formula	symmetry	system	functional	remark	result
BaCrS2	P4/nmm, tetragonal	La_Ba center, 1 in every 8 substituted	PBEsol+DMFT	-	long-time d-shell moment in the paramagnet (maximum over sites) 4.408 Bohr magnetons; largest instantaneous d-shell magnetic moment 4.479 Bohr magnetons
Be2CuGaS4	I-42m	-	PBEsol	-	average electron effective mass 0.50 mₑ
GaAl4P4As	Imm2	(100) surface, 3.9 Å film	r2SCAN+D3(BJ)	doubtful: it includes the strain energy of another functional's geometry	γ_surf 0.90 J/m²
In2Al2PAs3	Amm2, orthorhombic	Ge_As center (site 1 of 2), 1 in every 12 substituted	PBEsol	-	substitution energy E_sub 1.49 eV